Sc$_2$InN$_3$ (Immm) by DFT (PBEsol) => lattice parameter a 3.220 angstrom, length of lattice vector b 4.539 angstrom, cell length c 9.579 angstrom, density 5.853 g/cm³, ⟨d$_{NN}$⟩ 2.225 angstrom, shortest nearest-neighbor distance 2.203 angstrom
PtBi2 (P31m), In substituting for Bi (site 1 of 3), 1 in 18 by DFT (PBE) => lattice parameter a 6.681 angstrom, cell length c 6.257 angstrom, average bond length at the dopant site (3 nearest neighbors) 2.790 angstrom, ΔV/V (per-atom volumes) -0.775 %
Ga$_2$AlP$_3$ (P3m1) by DFT (PBE) => lattice parameter a 3.893 angstrom, cell length c 9.533 angstrom, density 3.442 g/cm³, ⟨d$_{NN}$⟩ 2.382 angstrom, shortest nearest-neighbor distance 2.381 angstrom
ilmenite-type LiAsO$_3$, Zn substituting for Li, 12.5% Zn by DFT-LDA => lattice parameter a 4.864 angstrom, cell length c 13.89 angstrom, average bond length at the dopant site (3 nearest neighbors) 1.991 angstrom, ΔV/V (per-atom volumes) 2.509 %